DFT results

Within rev-vdW-DF2, As4Te5 (P2_1/m, monoclinic) is found to have a volume of 32.0 Å³/atom.
Nb4AlC2 (R-3m, rhombohedral) was studied in HSEsol, where its volume equals 14.1 Å³/atom.
Within PET-OMat-S+D3(BJ) (machine-learned potential), InGaAlTe3 (Cm, monoclinic) is found to have a volume of 31.6 Å³/atom.
Within SevenNet-0 (machine-learned potential), Ba2Ca2Sb2Se (I4/mmm) is found to have a volume of 37.5 Å³/atom.